compound & space group & system & method & remark & result \\
\hline
orthorhombic calcium hafnate (100) & - & top layer 2 O, then CaO & r²SCAN & - & E$_{surf}$ 1.51 J m-2 \\
CaGa4 & I4/mmm & (001) surface, ending in half a plane of Ca over Ga & r²SCAN & - & directionally averaged tensile surface stress 2.3 N/m \\
fluoborite (Mg$_3$(BO$_3$)F$_3$) & - & missing O atom & r²SCAN with HSE06 band edges & further charges may be stable & no. of unpaired e⁻ (charge +2) 0.00; no. of unpaired e⁻ (charge +1) 1; no. of unpaired e⁻ (charge 0) 0.00; no. of unpaired e⁻ (charge -1) 1; no. of unpaired e⁻ (charge -2) 0.00 \\
rock-salt CaSe & Fm-3m & La on Ca's site, in the growth that favours it most & r²SCAN+rVV10 with HSE06 band edges & - & E$_{form}$ at the VBM (q = +1) -2.10 eV; E$_{form}$ at the VBM (q = 0) 0.82 eV \\
monoclinic Sb$_3$AsSe$_6$ (001) & P2$_1$/m, monoclinic & top layer Se, then Sb and Se, from the bulk band edges & HSE06 & - & E$_{vac}$ − E$_{CBM}$ 4.58 eV \\
hexagonal Na$_6$MgS$_4$ & P6$_3$mc, hexagonal & missing S atom, Wyck. 2b, frac. coords. 1/3 2/3 0.06 & r²SCAN with HSE06 band edges & further charges may be stable & zero-phonon line for hole capture in charge state +1 1.89 eV; lattice relaxation energy for hole capture by the +1 charge state 0.93 eV; mean phonon energy ħω for hole capture at q = +1 27 meV; lower bound on the Huang–Rhys factor S for hole capture in charge state +1 34.9; classical energy barrier for hole capture by multiphonon emission at charge +1 0.25 eV; photoluminescence peak energy for radiative recombination of a valence-band hole with the defect in charge state +1 0.96 eV \\
tetragonal Y$_2$MnO$_4$(AsO$_4$) & I-4m2, tetragonal & (310)-oriented surface, top layer O, then O, O, YMn and O, from the bulk band edges & r²SCAN+U & - & E$_{vac}$ − E$_{CBM}$ 5.25 eV \\
NaDyNiWO6 & P21 & (001) surface, ending in half a plane of Na2O2 over 2 O & r²SCAN+U & - & perpendicular relaxation of the outermost oxygen atoms away from the slab's central plane 0.01 Å; perpendicular relaxation of the outermost sodium atoms away from the slab's central plane -0.20 Å \\
cadmium telluride (CdTe) & - & Na atom occupying a Cd lattice site adjacent to a Na atom occupying a Cd lattice site & r²SCAN & - & binding energy for Na$_\text{Cd}^{-1}$ + Na$_\text{Cd}^{-1}$ -> (Na$_\text{Cd}$–Na$_\text{Cd}$)$^{-2}$ (positive if bound) -0.32 eV \\
m-hafnium oxide & - & Nb atom occupying a Hf lattice site adjacent to an Y atom occupying a Hf lattice site & PBE0 & - & charge-state transition level (+1/0) referenced to the VBM 0.66 eV; charge-state transition level (0/-1) referenced to the VBM 4.40 eV; charge-state transition level (-1/-2) referenced to the VBM 5.15 eV \\
tetragonal NpRh$_2$Ge$_2$ (001) & I4/mmm, tetragonal & top layer Np, then Ge and, on the other side, top layer Ge, then 2 Rh & r²SCAN & - & γ$_{avg}$ 1.31 J m-2; mean tensile surface stress τ (in-plane average) 0.2 N/m \\
PbFCl-type NdSF (001) & - & top layer S, then Nd, from the bulk band edges & r²SCAN & 4f levels left out & E$_{vac}$ − E$_{CBM}$ 5.05 eV \\
triclinic LiPbP$_3$O$_9$ & P-1, triclinic & neutral missing Li atom, μ_Li at the Li-rich limit & r²SCAN & - & formation energy E$_f$ 6.02 eV \\
SnSb2Te4 & R-3m & (10-14) surface, ending in Te over Sb, from the bulk band edges & HSE06 & - & E$_{vac}$ − E$_{CBM}$ 4.17 eV \\
monoclinic Ba$_2$ZnO$_3$ & C2/c, monoclinic & missing O atom, on the 4e position, fractional coordinates 0, 0.0, 0.25 & r²SCAN with HSE06 band edges & further charges may be stable & emission linewidth at 300 K for electron capture by the +2 charge state 0.59 eV \\
scheelite-type hafnium germanate & - & Ge self-interstitial, at the chemical potential limit most favorable to the defect & r²SCAN with HSE06 band edges & further charges may be stable & E$_{form}$ at the VBM (q = +4) -7.18 eV; E$_{form}$ at the VBM (q = +3) -2.89 eV; E$_{form}$ at the VBM (q = +2) -0.18 eV; E$_{form}$ at the VBM (q = +1) 3.90 eV; E$_{form}$ at the VBM (q = 0) 7.79 eV; E$_{form}$ at the VBM (q = -1) 12.34 eV \\